Au$_2$Sc$_3$Mg$_3$ in P$\bar{6}$2m (lattice parameters set to Mg$_3$Sc$_3$Rh$_2$ values) was studied in DFT-HSE06, where its electronic DOS in a window of about ±0.2 eV centered on the Fermi energy equals 0.646 states/eV per atom.